Computed values

At the DFT (r2SCAN) level, K₃AgCl₄ (Cmmm) (keeping the K₃NaCl₄ lattice) shows an avg. NN distance r_NN of 2.988 angstrom and an avg. NN distance at the Ag site (6 neighbors) of 2.918 angstrom.

At the r²SCAN+rVV10 level, SnBi₄Se₇ (P3̄m1) (keeping the SnBi₄S₇ lattice) shows an avg. NN distance r_NN of 2.848 angstrom and a mean first-shell distance at the Se site of 2.908 angstrom.

At the r²SCAN+D3(BJ) level, kawazulite (Bi₂Te₂Se) (shear strain of +5.4% between the [112̄0] and [11̄00] directions) shows an avg. NN distance r_NN of 3.031 angstrom, a minimum first-shell coordination distance d_min of Bi of 3.022 angstrom and a longest Bi–X distance (X = first-shell neighbor) of 3.119 angstrom.

At the DFT (r2SCAN) level, YPd₂Al₃ (P6/mmm) (keeping the YCu₂Al₃ lattice) shows an avg. NN distance r_NN of 2.622 angstrom and an avg. NN distance at the Pd site (6 neighbors) of 2.533 angstrom.